{"compound": "Cs3AuCN2", "space_group": "Pmmm", "method": "r2SCAN+rVV10", "VB1–VB2 splitting at the VBM [eV]": 0.12, "closest approach in energy of the next band to the lowest conduction band in the vicinity of the CBM [eV]": 1.88, "smallest vertical energy distance from the hole band to the next band near the VB edge [eV]": 0.01}
{"compound": "Hg2AuTaF6", "space_group": "P-31m", "method": "r2SCAN meta-GGA", "width of the transparency window above the lowest plasmon [eV]": 0.00, "hyperbolic bandwidth [eV]": 2.64, "C* (CIE L*C*h)": 16, "L*": 82, "red–green coordinate a*": -1, "b* (yellowness/blueness)": 16}
{"compound": "GaAlSe3", "space_group": "Cmc21", "method": "r2SCAN meta-GGA", "electron band mass [mₑ]": 0.40}
{"compound": "LiMgBN2", "space_group": "I-4m2", "method": "r2SCAN meta-GGA", "E_form [eV/atom]": -1.08}
{"compound": "KBiS2", "space_group": "P21/c", "method": "G0W0@r2SCAN (with r2SCAN's spin-orbit coupling added)", "calculated E_g^dir (G0W0+SOC) [eV]": 2.16, "calculated E_g,dir − E_g (G0W0+SOC) [eV]": 0.14}
{"compound": "Ag2GeMoO6", "space_group": "R3", "method": "r2SCAN meta-GGA", "volume [Å^3/atom]": 12.5}
{"compound": "Na16PdO7", "space_group": "Fm-3m", "system": "gap: G0W0, wavelength: 589, thickness: 500", "method": "r2SCAN with independent particles and G0W0's gap, where absorption reaches 1 per μm", "remark": "by direct transitions alone, 0.10 eV above the indirect gap", "photon energy at which the absorption coefficient reaches 1 μm⁻¹ [eV]": 2.94}
{"compound": "HfTi2S6", "space_group": "R-3", "method": "r2SCAN meta-GGA", "magnetic moment per atom [Bohr magnetons per atom]": 0.00}